Within B3LYP, C15 TaV2 is found to have a spin moment of tantalum of 0.04 μ_B and a spin moment of vanadium of 0.07 μ_B.